DFT results

Task: estimate the DFT-r2SCAN result for F6InP (R-3m).
Answer: shortest P–F distance 1.62 Å and shortest In–F distance 3.07 Å

Q: What does DFT-r2SCAN give for Co5Cr3 (Cmmm)?
A: The real permittivity ε′ at 633 nm is 1.5 and the absorptive part ε_2 of the complex permittivity for 633 nm light is 32.

Q: What does r²SCAN+SOC give for AcNbON2 (P4mm)?
A: The valence-band spin splitting is 0.00 meV, the energy separation of the spin-split conduction bands is 0.00 meV and the spin-splitting strength α in the conduction band is 0.11 eV Å.

Task: estimate the DFT-r2SCAN result for Ag2Al3 (P-1).
Answer: shortest Ag–Al distance 2.77 Å and smallest aluminum–aluminum separation d_min 2.78 Å

Task: estimate the r²SCAN+rVV10 result for the 121Sb Mössbauer parameters of LaSb2Sn2 (Cmcm).
Answer: average Mössbauer isomer shift (IS) referenced to InSb -0.55 mm/s

Task: estimate the r²SCAN+rVV10 result for AuPaTe3Tl (P21/m).
Answer: ΔE_hull 27 meV per atom, crystal binding energy relative to isolated atoms 4.06 eV per atom, calculated density 8.56 g/cm³ and formation energy per atom including spin-orbit coupling -0.592 eV per atom

Q: What does DFT-r2SCAN give for La2PdGe3 (Imm2)?
A: The real permittivity ε′ at 633 nm is 5.0 and the absorptive part ε_2 of the complex permittivity for 633 nm light is 17.

Q: What does DFT-HSE06 give for CuCrF5 (C2/m)?
A: The calculated E_g (direct) is 4.26 eV.

Q: What does DFT-HSE06 give for GeIn4Se4 (Pa-3)?
A: The calculated E_gap is 1.5 eV.

Q: What does DFT-HSE06 give for AgLiNpO5 (C2/c)?
A: The calculated E_g (direct) is 1.46 eV and the calculated E_g^SOC is 1.38 eV.

Q: What does r²SCAN+rVV10 give for MnS4Ta (P2/m)?
A: The log-log slope of magnetic moment versus volume is 0.53 and the inverse volume compressibility is 30.9 GPa.

Task: estimate the r²SCAN+U result for F7Rb3W (P4/mbm).
Answer: μ_0M_s 0.12 T